First-principles data

Q: What does SevenNet-0 (machine-learned potential) give for ordered Na₀.₇₅Rb₀.₂₅F (Pm3̄m, No. 221)?
A: The bulk modulus is 37 GPa.

Task: estimate the PET-OMat-S (machine-learned potential) result for MgHg₄S₄Se (R3m, No. 160).
Answer: bulk modulus 48 GPa

Experimentally, VN (B1, Fm-3m) has a bulk modulus of 268 GPa (film on MgO substrate).
Task: estimate the PBEsol result for cubic VN (on the lattice of VC).
Answer: bulk modulus 304 GPa

Q: What does LDA give for alpha-MgCl₂ (R3̄m, No. 166)?
A: The bulk modulus is 25 GPa.

Q: What does SevenNet-l3i5+D3(BJ) (machine-learned potential) give for YAl3O6 (R3)?
A: The bulk modulus is 189 GPa.

Task: estimate the PET-OMAD-S (machine-learned potential) result for Al3P2As (Imm2).
Answer: bulk modulus 78 GPa

Q: What does PET-OMat-S (machine-learned potential) give for Co3PtSi4 (R3)?
A: The bulk modulus is 207 GPa.

Task: estimate the PET-OMat-S (machine-learned potential) result for HfZr₅N₆ (P6̄m2, No. 187).
Answer: bulk modulus 233 GPa

When BaCl2 (Pnma) is measured, the bulk modulus is 47.2 GPa.
Task: estimate the PBE+D3(BJ) result for orthorhombic BaCl₂ (Pnma, No. 62).
Answer: bulk modulus 32 GPa

Task: estimate the PET-OMAD-S (machine-learned potential) result for Sc8AlInN10 (R-3m).
Answer: bulk modulus 193 GPa

Q: What does MACE-MPA-0 (machine-learned potential) give for RbAgCuBr₄ (P4₂/mmc, No. 131)?
A: The bulk modulus is 16 GPa.

Task: estimate the PBEsol result for Ca₃VSe₄ (Pm3̄m, No. 221).
Answer: bulk modulus 57 GPa

Task: estimate the PET-OMAD-S (machine-learned potential) result for Al₂ScInN₄ (R3m, No. 160).
Answer: bulk modulus 220 GPa

Task: estimate the GFN1-xTB (tight binding) result for Al₃PAs₂ (I4̄m2, No. 119).
Answer: bulk modulus 68 GPa

Q: What does PET-OMat-S (machine-learned potential) give for GaAl₂AsSb₂ (Pm, No. 6)?
A: The bulk modulus is 51 GPa.

Task: estimate the PET-OMat-S (machine-learned potential) result for WTiV₂O₈ (Cmmm, No. 65).
Answer: bulk modulus 196 GPa

Q: What does PET-MAD-S 1.6 (machine-learned potential) give for ordered Si₀.₅Ge₀.₁₂₅Sn₀.₃₇₅ (P2, No. 3)?
A: The bulk modulus is 62 GPa.

Task: estimate the PBE result for InAl₂As₃ (P3m1, No. 156).
Answer: bulk modulus 60 GPa

When LiTaO3 (R3c) is measured, the bulk modulus is 126.36 GPa (trigonal, 298 K, Hill average of measured adiabatic single-crystal elastic constants).
Task: estimate the SevenNet-l3i5 (machine-learned potential) result for ferroelectric LiTaO₃.
Answer: bulk modulus 120 GPa

Q: What does r2SCAN give for ordered AlAs₀.₅Sb₀.₅ (P3m1, No. 156)?
A: The bulk modulus is 63 GPa.

Task: estimate the MACE-MPA-0 (machine-learned potential) result for Zr₂CB (P4/mmm, No. 123).
Answer: bulk modulus 207 GPa

Task: estimate the GFN1-xTB (tight binding) result for Ga₅AlAs₆ (R3, No. 146).
Answer: bulk modulus 54 GPa

Task: estimate the PBEsol result for YInO3 (R32).
Answer: bulk modulus 157 GPa

Task: estimate the PET-OMat-S (machine-learned potential) result for ordered TaSi₀.₅Ge₀.₅ (Pmmm, No. 47).
Answer: bulk modulus 164 GPa

Q: What does PBEsol give for chalcopyrite ZnSiAs₂?
A: The bulk modulus is 75 GPa.

Q: What does PBEsol give for Cu3Au-type Ni₃Pt (remark: doubtful)?
A: The bulk modulus is 237 GPa.

Task: estimate the PBEsol result for Ba2HfNbO6 (P4/mmm).
Answer: bulk modulus 179 GPa

When GaP (zincblende, F-43m) is measured, the bulk modulus is 88 GPa.
Task: estimate the LDA result for wurtzite GaP (P6₃mc, No. 186).
Answer: bulk modulus 90 GPa

Q: What does SevenNet-l3i5 (machine-learned potential) give for ZrMoN₂ (P6̄, No. 174)?
A: The bulk modulus is 261 GPa.

When unstrained PbSe (clausthalite, Fm-3m) is measured, the bulk modulus is 54 GPa.
Task: estimate the r2SCAN result for PbSe (Fm-3m) (on the lattice of SnSe).
Answer: bulk modulus 72 GPa

Task: estimate the MACE-MPA-0 (machine-learned potential) result for HfNi₆Al (P4/mmm, No. 123).
Answer: bulk modulus 174 GPa

Q: What does LDA give for In₃AlP₃Sb (Amm2, No. 38)?
A: The bulk modulus is 66 GPa.